We ran ωB97M-V with measured sublimation enthalpies on the reaction Ru(CH3)Cp(CO)2(g) + 14 O3(g) → Ru(s) + 8 CO2(g) + 4 H2(g) + 14 O2(g) (remark: this method missed its lab check) and found that its ΔH_r at 298 K is -56.74 eV.
When the reaction MoO2(acac)2(g) + 2 Si2H6(g) → Mo(s) + 2 CH3CCC(CH3)O(g) + 4 SiO(g) + 7 H2(g) (acac: acetylacetonate) is calculated with CCSD(T) with measured sublimation enthalpies, the ΔH_r at 298 K is 7.89 eV.
When the reaction 2 Ni(dmap)2(g) + SiH3N(CH3)2(g) → Ni2Si(s) + 4 CH3N(CH3)CH2C(CH3)O(g) + CH3NCH2(g) + 4 H2(g) (dmap: 1-dimethylamino-2-propoxide) is calculated with ωB97M-V with measured sublimation enthalpies and rev-vdW-DF2's formation energy of the solid (remark: this method missed its lab check), the ΔH_r at 298 K is 0.96 eV.
We ran ωB97M-V with measured sublimation enthalpies and rev-vdW-DF2's formation energy of the solid on the reaction NbH3Cp2(g) + 4 SiH4(g) → NbSi2(s) + 2 cyclo[CH(SiH3)CHCHCHCH](g) + 13/2 H2(g) (remark: this method missed its lab check) and found that its ΔH_r at 298 K is -1.24 eV.
When the reaction IrCp(CO)2(g) + 5 O2(g) → Ir(s) + 5 CO2(g) + 2 CO(g) + 5/2 H2(g) is calculated with CCSD(T) with measured sublimation enthalpies, the ΔH_r at 298 K is -20.92 eV.
We ran CCSD(T) with measured sublimation enthalpies on the reaction Rh(CH2CHCH2)3(g) + 3/2 H2(g) → Rh(s) + 3 CH3CHCH2(g) and found that its ΔH_r at 298 K is -1.95 eV.
When the reaction Ni(CH2CHCH2)2(g) → Ni(s) + 3 C2H2(g) + 2 H2(g) is calculated with CCSD(T) with measured sublimation enthalpies, the ΔH_r at 298 K is 5.37 eV.
When the reaction NiCp2(g) + 2 SiH4(g) → NiSi2(s) + 2 CpH(g) + 3 H2(g) is calculated with ωB97M-V with measured sublimation enthalpies and rev-vdW-DF2's formation energy of the solid (remark: this method missed its lab check), the ΔH_r at 298 K is -2.13 eV.